[LDA] ScTiIrNi (F4̄3m) (remark: doubtful: it includes the strain energy of another functional's geometry): heat of formation = -0.69 eV atom⁻¹
[SOGGA] FeCo₂Ni (P3m1) (remark: doubtful: it includes the strain energy of another functional's geometry): heat of formation = 0.05 eV atom⁻¹
[PET-OMat-S (machine-learned potential)] ZrPt6Ag (P4/mmm): heat of formation = -0.55 eV atom⁻¹
[SevenNet-0 (machine-learned potential)] Sc3Zr (P63/mmc): heat of formation = -0.02 eV atom⁻¹
[r2SCAN+SOC] Hf₅In (P4/mmm) (remark: doubtful: it includes the strain energy of another functional's geometry): heat of formation = -0.07 eV atom⁻¹
[PET-OMAD-S (machine-learned potential)] NbRu₃Ge₂ (P4/mmm): heat of formation = -0.30 eV atom⁻¹
[LDA] CuAg₃Mo₂Te₈ (F222) (remark: doubtful: it includes the strain energy of another functional's geometry): heat of formation = 0.14 eV atom⁻¹
[TM] MgZnPb6S6Se2 (Imm2) (remark: doubtful: it includes the strain energy of another functional's geometry): heat of formation = -0.61 eV atom⁻¹
[HSE06] Ga4TaNb3O16 (C2): heat of formation = -2.49 eV atom⁻¹
[MACE-MPA-0 (machine-learned potential)] ScHfTaO₆ (P4₂nm): heat of formation = -3.47 eV atom⁻¹
[PBEsol] Fe4Co3Ni9 (R-3m): heat of formation = -0.06 eV atom⁻¹
[optB86b-vdW] Mg₄PtCu (I422) (remark: doubtful: it includes the strain energy of another functional's geometry): heat of formation = -0.41 eV atom⁻¹